La5YAg6 in Cmmm
functional: DFT (r2SCAN)
per-atom electron population of the occupied Ag(4d) states: 9.7
band center ε_4d − EF of occupied Ag states: -5.09 eV

NaSi6 in Cmcm
functional: DFT (r2SCAN)
ΔEf: 0.0 eV per atom

Sr6Ge2ON in Fm-3m
functional: r2SCAN+rVV10
modulus of rigidity: 35.1 GPa
modulus of elasticity in tension: 85.7 GPa
ν: 0.22
density: 4.47 g/cc
B: 51.3 GPa
universal elastic anisotropy index: 0.02

SnAg3Sb in P21/m
functional: DFT (r2SCAN)
ε2 at 3 eV excluding the intraband (Drude) term: 8.9
ε2 at 5 eV excluding the intraband (Drude) term: 4.8

Sn2YLa9 in P4/mmm
functional: DFT (r2SCAN)
net magnetic moment μ: 0.0 μ_B/atom

MgZr5Rh6 in Immm
functional: DFT (r2SCAN)
reflection dip wavelength λ_dip: 500 nm
minimum reflectance of the dip: 39 %

Mg2NiPt in Fm-3m
functional: DFT (r2SCAN)
⟨V_Bader⟩(Mg): 5.2 Å3
⟨V_Bader⟩(Ni): 18.3 Å3
⟨V_Bader⟩(Pt): 30.1 Å3

Au5Cu2La4 in P2/m
functional: DFT (r2SCAN)
Re εr at 633 nm wavelength: -6.8
imaginary part of the dielectric constant at a wavelength of 633 nm: 11

Nb2AuCuS4 in P-3m1
functional: DFT (r2SCAN)
mh (∥ ab): 0.44 m₀
c-axis hole effective mass: 16 m₀

ZnAgZr in P-6m2
functional: DFT (r2SCAN)
absorption cross section per unit volume of a small sphere in water from 400 to 700 nm: 15 μm²/μm³
absorption cross section per unit volume of a small sphere in water from 700 to 1350 nm: 3.5 μm²/μm³

V4GeC2 in Cmcm
functional: DFT (r2SCAN)
Re εr at 633 nm wavelength: -1.5
imaginary part of the dielectric constant at a wavelength of 633 nm: 20

Co2Sr2O5 in P1
functional: r2SCAN+U
effective valence band density of states (300 K): 1.2e+20 cm⁻³
separation of the two highest valence bands in the VBM spin channel: 0.17 eV
ΔE to VB top of opposite spin: 0.14 eV

Sm2GeB2O8 in Pbcn
functional: DFT (r2SCAN)
per-atom electron population of the occupied Sm(5d) states: 1.1
occupied Sm 5d band centre relative to the VBM: -2.51 eV
per-atom electron population of the occupied Ge(4s) states: 0.6
occupied Ge 4s band centre relative to the VBM: -7.10 eV
per-atom electron population of the occupied Ge(4p) states: 1.0
occupied Ge 4p band centre relative to the VBM: -3.93 eV

BeYbH4 in C2/c
functional: DFT (r2SCAN)
Fermi-level density of states: 0.10 per eV per atom

CoO5S in C2/c
functional: r2SCAN+U
net magnetic moment μ: 0.0 μ_B/atom

V2YTlO8 in I-4m2
functional: DFT (r2SCAN)
per-atom electron population of the occupied Tl(6s) states: 0.7
occupied Tl 6s band centre relative to the VBM: -5.63 eV
per-atom electron population of the occupied Tl(6p) states: 0.6
occupied Tl 6p band centre relative to the VBM: -3.43 eV
per-atom electron population of the occupied Y(4d) states: 1.1
occupied Y 4d band centre relative to the VBM: -2.56 eV

Sc2Fe2C3 in C2/m
functional: DFT (r2SCAN)
C11: 274 GPa
C12: 107 GPa
C13: 75.2 GPa
C22: 283 GPa
C23: 42.1 GPa
C33: 338 GPa

Rh4YLa2Ge3 in P-4m2
functional: DFT (r2SCAN)
ρλ product along the least favorable axis: 25.5 ×10⁻¹⁶ Ω m²

GaBa2LiO4 in P21/m
functional: DFT (r2SCAN)
NN Li–O separation: 1.84 Å
NN Ga–O separation: 1.85 Å
NN Ba–O separation: 2.70 Å

Cu2Au3Al2 in Immm
functional: DFT (r2SCAN)
PDOS(EF) of copper 3d orbitals per eV per atom of Cu: 0.054
PDOS(EF) of gold 5d orbitals per eV per atom of Au: 0.065
PDOS(EF) of aluminum 3p orbitals per eV per atom of Al: 0.26

VK2O2F3 in Pnma
functional: DFT (r2SCAN)
C44: 19.9 GPa
C55: 25.7 GPa
C66: 15.9 GPa

PtNi6Y12 in Im-3
functional: DFT (r2SCAN)
Bader partial charge averaged over Y sites: 1.25 e
Bader partial charge averaged over Ni sites: -1.79 e
Bader partial charge averaged over Pt sites: -2.91 e

AuLa7Br12 in P-1
functional: r2SCAN+rVV10
ΔEf: -1.9 eV per atom

ordered RbI0.2Br0.8 in Immm
functional: hybrid DFT (HSE06)
calculated Eg (direct): 5.01 eV
calculated fundamental gap including spin–orbit effects: 4.75 eV
calculated minimum direct band gap with spin-orbit coupling: 4.75 eV

AlWO4 in P21/c
functional: r2SCAN+U
electron effective mass m*: 0.94 m₀

PtRh4Y5 in P4/mmm
functional: DFT (r2SCAN)
bulk modulus: 118 GPa

Al4CoSc2Ge2 in I4/mmm
functional: DFT (r2SCAN)
atomic volume: 17 Å^3/atom

Ga4Ir4Sr3 in I-43m
functional: DFT (r2SCAN)
ε2 at 3 eV excluding the intraband (Drude) term: 4.7
ε2 at 5 eV excluding the intraband (Drude) term: 7.1

Zr3C2 in P-3m1
functional: DFT (r2SCAN)
ε2 at 0.5 eV excluding the intraband (Drude) term: 64
ε2 at 0.75 eV excluding the intraband (Drude) term: 37
ε2 at 1 eV excluding the intraband (Drude) term: 20
ε2 at 1.25 eV excluding the intraband (Drude) term: 23
ε2 at 1.5 eV excluding the intraband (Drude) term: 21
ε2 at 2 eV excluding the intraband (Drude) term: 14

Li2GaVO4 in P-1
functional: r2SCAN+U shifted to the HSE06 gap
direct-transition absorption onset at α = 1 × 10⁴ cm⁻¹: 3.03 eV
calculated absorption edge offset above Eg: 0.08 eV
direct-transition absorption onset at α = 10 × 10⁴ cm⁻¹: 3.12 eV
direct absorption coefficient at 589 nm: 0.00 per μm
ideal solar cell efficiency for a 0.5 μm thick absorber with direct absorption only: 3.7 %

Zn2BaAs2 in P-3m1
functional: DFT (r2SCAN)
electron effective mass m*: 0.14 m₀

Ir5Zr3 in Cmmm
functional: DFT (r2SCAN)
ρλ product along the least favorable axis: 17.8 ×10⁻¹⁶ Ω m²